We ran WC on K$_{2}$NaAgO$_{2}$ (P-4m2) and found that its KNaO–KAgO mixing energy (P4/nmm endmembers as reference) is 3.262 meV per atom.